First-principles data

[rev-vdW-DF2] reaction Si3H8* → SiH3SiH2* + SiH3* on Si-terminated Mo3Si(110) whose surface already holds 3.7 PF3 per nm², supercell area of 1.35 nm² (remark: the layer rearranges into a higher form than its reference, and a lower one may exist): stretched Si–Si distance of the dissociating bond in the transition state = 2.77 angstrom, ν_imag of the transition state (magnitude, slab frozen) = 227 cm⁻¹, total net Bader charge of the adsorbed species in the TS geometry = -0.31 e, zero-point vibrational energy correction to the forward reaction barrier = -0.06 eV
[rev-vdW-DF2] SiH3SiHSiH3* → SiH3SiH* + SiH3* on TiSi(210) (Si-term., b < c < a): stretched Si–Si distance of the dissociating bond in the transition state = 3.10 angstrom, ν_imag of the transition state (magnitude, slab frozen) = 39 cm⁻¹, total net Bader charge of the adsorbed species in the TS geometry = -1.16 e, zero-point vibrational energy correction to the forward reaction barrier = -0.04 eV